First-principles data

Task: estimate the r2SCAN meta-GGA result for Ti4InSb (C2/m).
Answer: quadrupole coupling size (Sb) 94.3 MHz and highest NQR line (Sb) 25.0 MHz

Task: estimate the r2SCAN meta-GGA result for monoclinic ScHf$_2$ (C2/c).
Answer: quadrupole coupling size (Hf) 953 MHz and highest NQR line (Hf) 204 MHz

Q: What does r2SCAN meta-GGA give for orthorhombic CaGa$_2$Al (Pnma)?
A: The quadrupole coupling size (Al) is 4.19 MHz and the highest NQR line (Al) is 1.21 MHz.

Task: estimate the r2SCAN meta-GGA result for tetragonal PtAlCrO$_6$ (P4$_2$nm).
Answer: quadrupole coupling size (Cr) 22.6 MHz and highest NQR line (Cr) 12.0 MHz

Task: estimate the r2SCAN meta-GGA result for tetragonal Mg$_2$TiGa (P4/mmm).
Answer: quadrupole coupling size (Ti) 7.01 MHz, highest NQR line (Ti) 1.50 MHz, field gradient Vzz (Ga) 6.68 ×10²¹ V/m², field gradient's asymmetry (Ga) 0.00, quadrupole coupling size (Ga) 27.6 MHz and highest NQR line (Ga) 13.8 MHz

Q: What does r2SCAN meta-GGA give for orthorhombic Cu$_2$GeTeS$_2$ (Imm2)?
A: The quadrupole coupling size (Ge) is 20.5 MHz, the highest NQR line (Ge) is 3.37 MHz, the field gradient Vzz (Te) is -48.9 ×10²¹ V/m², the field gradient's asymmetry (Te) is 0.27, the field gradient Vzz (S) is 13.2 ×10²¹ V/m² and the field gradient's asymmetry (S) is 0.07.

Q: What does r²SCAN+rVV10 give for monoclinic RbMgSbSe$_3$ (P2$_1$/m)?
A: The quadrupole coupling size (Mg) is 2.61 MHz, the highest NQR line (Mg) is 0.784 MHz, the field gradient Vzz (Sb) is -14.0 ×10²¹ V/m², the field gradient's asymmetry (Sb) is 0.03, the quadrupole coupling size (Sb) is 183 MHz and the highest NQR line (Sb) is 55.0 MHz.

Task: estimate the r2SCAN meta-GGA result for Cu6InGe (Pmm2).
Answer: quadrupole coupling size (Ge) 13.5 MHz and highest NQR line (Ge) 2.13 MHz

Q: What does r2SCAN meta-GGA give for tetragonal LaOF?
A: The quadrupole coupling size (O) is 0.091 MHz, the highest NQR line (O) is 0.027 MHz, the field gradient Vzz (F) is -0.03 ×10²¹ V/m² and the field gradient's asymmetry (F) is 0.00.

Q: What does r2SCAN meta-GGA give for monoclinic RbSeO$_2$Cl (P2$_1$/m)?
A: The quadrupole coupling size (O) is 7.20 MHz and the highest NQR line (O) is 1.97 MHz.

Task: estimate the r2SCAN meta-GGA result for TiCrSb (Pnma).
Answer: quadrupole coupling size (Cr) 7.26 MHz, highest NQR line (Cr) 3.70 MHz, field gradient Vzz (Sb) -3.21 ×10²¹ V/m², field gradient's asymmetry (Sb) 0.40, quadrupole coupling size (Sb) 42.2 MHz and highest NQR line (Sb) 12.3 MHz

Task: estimate the r2SCAN meta-GGA result for monoclinic CaLa$_8$Co$_2$ (C2/m).
Answer: quadrupole coupling size (Co) 104 MHz and highest NQR line (Co) 22.2 MHz